Simulation summary

| crystal | space group | system | method | calculated direct band gap [eV] |
|---|---|---|---|---|
| orthorhombic ordered Sn0.25Ge0.75 | Pmm2 | (110) facet, 10.6-Å-thick slab passivated with hydrogen | HSE06 | 1.485 |